Formula	Symmetry	Case	Functional	Remark	Result
bare Mo(110)	-	reaction HfCp(OMe)3 → Hf(C5H5)(OMe)2* + OMe* (HfCp(OMe)3 = (cyclopentadienyl)trimethoxohafnium), 1.12 nm² cell	optB88-vdW//r2SCAN+rVV10	not checked against measurements	ΔE, separated reactants → adsorbed products, annealed surface -3.16 eV
cyclo[CH$_2$CH$_2$CH$_2$CH$_2$CH]* → cyclo[CH$_2$CH$_2$CH$_2$CHCH]* + H* on Ru/Si-terminated CsCl-type RuSi(110)	-	-	optB88-vdW//rev-vdW-DF2	not checked against measurements	energy of reaction with all species adsorbed separately 0.01 eV
clean Ru(0001)	-	tricarbonyl(trimethylenemethane)ruthenium adsorbed on a full inhibitor layer of aniline (bound by aniline → C6H6N* + ½ H2; 1.9 per nm²), less one molecule per cell,, cell footprint 1.57 nm²	transition-state theory on optB88-vdW//r2SCAN+rVV10	not checked against measurements; with estimated vibrations	Arrhenius activation energy E$_a$,des for desorption of the intact molecule, T = 250 °C 3.21 eV; base-10 logarithm of the rate constant for desorption of the intact molecule in s⁻¹ at 150 °C -20.0; base-10 logarithm of the rate constant for desorption of the intact molecule in s⁻¹ at 250 °C -12.7; base-10 logarithm of the rate constant for desorption of the intact molecule in s⁻¹ at 350 °C -7.8
antipolar orthorhombic (Pbca) HfO2 with Al on 6.25% of the cation sites and compensating vacancies on 1.56% of the O sites	-	clamped to the polar phase's (111) plane at +1% biaxial strain, in its own lowest orientation, one quasi-random Hf30Al2O63 cell	LDA	not checked against measurements	energy difference from the polar Pca2_1 film, E − E$_{film}$(Pca2_1) 0.5 meV per formula unit
rock salt Al0.67Sc0.33N with Y on 16.7% of the cation sites	-	stress-free, one quasi-random Al24Sc16Y8N48 cell	HSE06 on r2SCAN+rVV10 geometries	not checked against measurements	valence band edge relative to the wurtzite VBM, with levels aligned at the anions 0.98 eV; E$_{CBM}$ − E$_{CBM}$(wurtzite), aligned at the anions -1.16 eV
monoclinic HfO$_2$	P2$_1$/c, monoclinic	(N$_\text{O}$–C$_\text{O}$) defect complex, charge +2, at a 3-fold site of O, C1 symmetry, local vibrational mode: the only one, mainly a stretch of N-C	r²SCAN	its lab check passed, but had no case like this	isotopic shift in harmonic frequency on replacing the defect's ¹⁴N with ¹⁵N -26.1 cm-1; harmonic vibrational frequency shift on substituting ¹³C for the defect's ¹²C -36.4 cm-1
InAs	-	Zn$_\text{i}$, Δμ$_i$ = 0 for all elements, relative to the elemental phases	r2SCAN+rVV10 with HSE06 band edges	a lower state may be missing; not checked against measurements	defect formation energy at mid-gap 0.72 eV; lowest-formation-energy charge state at midgap 2 e
Gd,Ta co-doped antipolar orthorhombic Pbca HfO$_2$ with 6.25% Gd and 6.25% Ta on the cation sites	-	fully relaxed Hf$_{28}$Gd$_2$Ta$_2$O$_{64}$ supercell, one special quasi-random structure	HSE06 on r2SCAN+rVV10 geometries	not checked against measurements; 4f levels left out	energy of the highest filled state with respect to the polar Pca2_1 phase's, with the anions as the alignment reference -0.10 eV; conduction-band-minimum shift from the polar Pca21 phase's value, anion-aligned -0.11 eV